Simulation summary

Sr2AuSb (space group Fm-3m) by r2SCAN0 → theoretical band gap 1.60 eV
NbZrTa₂Si₂ (space group I4mm) by HSE06 → formation energy -0.69 eV/atom
PdSiS₃ (space group C2/m), -2.25% uniaxial strain along [010], other dimensions held by rVV10 (remark: without LO-TO splitting) → highest zone-center phonon frequency 549 cm-1
WVSiGe₃ (space group Amm2) by EV93 → density of states within about 0.2 eV of the Fermi level 0.356 states/eV per atom